Simulation summary

CSe2 [P4_2/mnm] by LDA (remark: doubtful) → hole eff. mass (directional harmonic avg.) 0.945 mₑ